Simulation summary

Task: estimate the mBEEF result for NiAs-type SnCu (P6_3/mmc).
Answer: N(E) within ~0.4 eV of E_F 0.306 states/eV per atom